Simulation summary

KGeO₆I [P312, trigonal], Oᵢ⁰ center, 27-atom cell, from the pure elements / TPSS (remark: doubtful: it includes the strain energy of another functional's geometry) / defect formation enthalpy ΔH_f: 1.99 eV
Hg₄SiSe₆ [Cc, monoclinic], V_Si⁰ center, 44-atom cell, from the pure elements / DFT (r2SCAN) / defect formation enthalpy ΔH_f: 2.95 eV
Ba3Zn4Ga2 [C2/m], neutral Zn vacancy (next to 2 Ga and 1 Zn), 27-atom cell, from the pure elements / DFT (r2SCAN) / defect formation enthalpy ΔH_f: 0.76 eV
Fe-Pt-Ni compound Fe₂Pt₃Ni₃ [I4₁22, tetragonal], V_Fe⁰ center, 32-atom cell, from the pure elements / DFT-PBEsol / defect formation enthalpy ΔH_f: 1.37 eV
In₄AlN₅ (indium aluminum nitride) [Cm, monoclinic], Alᵢ⁰ center, 30-atom cell, from the pure elements / DFT-PBEsol / defect formation enthalpy ΔH_f: 2.65 eV
Sc-Co-In compound Sc₃Co₂In₄ [P-6, hexagonal], Sc_In⁰ center (10-fold site), 27-atom cell, from the pure elements / DFT-PBEsol / defect formation enthalpy ΔH_f: 0.04 eV
CaNi₃Si₂ (calcium nickel silicide) [P6/mmm, hexagonal], Ni_Si⁰ center, 36-atom cell, from the pure elements / DFT (r2SCAN) / defect formation enthalpy ΔH_f: 1.23 eV
Zn₂Cr₃AlSe₈ (zinc chromium aluminum selenide) [R-3m, rhombohedral], Crᵢ⁰ center, 28-atom cell, from the pure elements / hybrid DFT (HSE06) (remark: doubtful: it includes the strain energy of another functional's geometry) / defect formation enthalpy ΔH_f: 1.48 eV
Y₅Hf₃N₈ (yttrium hafnium nitride) [R-3m, rhombohedral], V_Y⁰ center (site 1 of 3), 32-atom cell, from the pure elements / PET-MAD-S 1.6 (machine-learned potential) / defect formation enthalpy ΔH_f: 4.07 eV
YScO₂ (yttrium scandium oxide) [R-3m, rhombohedral], Y_Sc⁰ center, 28-atom cell, from the pure elements / DFT (r2SCAN) / defect formation enthalpy ΔH_f: 0.15 eV
ScTiCu₄GaAl [P4/mmm, tetragonal], Ga_Al⁰ center, 32-atom cell, from the pure elements / PET-OMat-S (machine-learned potential) / defect formation enthalpy ΔH_f: 0.24 eV
Cs2Li3GaO4 [Ibam], neutral Li vacancy (site 1 of 2), 40-atom cell, from the pure elements / DFT (r2SCAN) / defect formation enthalpy ΔH_f: 4.31 eV
Zr2PdNiCu2Ga2 [P-4m2], neutral Cu vacancy (14-fold site), 32-atom cell, from the pure elements / DFT-PBEsol / defect formation enthalpy ΔH_f: 0.34 eV
Mg-Rh-Bi compound Mg₅Rh₆Bi [C2/m, monoclinic], V_Mg⁰ center (site 2 of 3), 36-atom cell, from the pure elements / DFT (r2SCAN) / defect formation enthalpy ΔH_f: 3.83 eV
Hf₂ZrCo₄Si₄ (hafnium zirconium cobalt silicide) [Immm, orthorhombic], Si_Co⁰ center, 33-atom cell, from the pure elements / vdW-DF-cx (remark: doubtful: it includes the strain energy of another functional's geometry) / defect formation enthalpy ΔH_f: 0.59 eV
V-Ru compound V₃Ru [Fm-3m, cubic], Vac_V⁰ center (next to 4 Ru and 4 V), 32-atom cell, Ru-rich / r2SCAN+SOC / defect formation enthalpy ΔH_f: 3.16 eV
Ag5F3Br2 [C2/m], neutral Ag vacancy (10-fold site), 30-atom cell, from the pure elements / GAM (remark: doubtful: it includes the strain energy of another functional's geometry) / defect formation enthalpy ΔH_f: 0.50 eV
CdZnTe₂ (cadmium zinc telluride) [P-4m2, tetragonal], Oᵢ⁰ center, 32-atom cell, from the pure elements / mBEEF (remark: doubtful: it includes the strain energy of another functional's geometry) / defect formation enthalpy ΔH_f: -0.71 eV
Au-Ag-Ga compound Au₈Ag₃Ga₂ [Cmmm, orthorhombic], V_Ag⁰ center (10-fold site), 26-atom cell, from the pure elements / hybrid DFT (HSE06) (remark: doubtful: it includes the strain energy of another functional's geometry) / defect formation enthalpy ΔH_f: 0.68 eV
Mn-Ni-Zn compound MnNi₂Zn [Fm-3m, cubic], V_Zn⁰ center, 32-atom cell, from the pure elements / DFT-PBEsol / defect formation enthalpy ΔH_f: 2.23 eV
In₂GaAl₃P₆ (indium gallium aluminum phosphide) [C2, monoclinic], V_P⁰ center (next to 2 Al and 2 In), 36-atom cell, from the pure elements / SOGGA (remark: doubtful: it includes the strain energy of another functional's geometry) / defect formation enthalpy ΔH_f: 2.91 eV
cadmium pyrophosphate (Cd₂P₂O₇) [P-1, triclinic], V_O⁰ center (site 5 of 7), 44-atom cell, from the pure elements / DFT (r2SCAN) / defect formation enthalpy ΔH_f: 4.55 eV
Ba₆PN₂ [P-1, triclinic], V_Ba⁰ center (next to 2 N and 1 P), 36-atom cell, from the pure elements / DFT-PBEsol (remark: doubtful: it relaxed to a cell whose proportions differ from the given one's by over 8%) / defect formation enthalpy ΔH_f: 1.18 eV
In₆GaTe₄Se₃ [Cm, monoclinic], V_In⁰ center (site 5 of 6), 42-atom cell, from the pure elements / MS-PBEl (remark: doubtful: it includes the strain energy of another functional's geometry) / defect formation enthalpy ΔH_f: 0.13 eV